Calculated properties

r2SCAN meta-GGA run on CaAgPb2O6 in Cmmm finished: ρ = 7.61 g cm⁻³, atomization energy per atom = 4.07 eV/atom, N(E_F) = 0.109 per eV per atom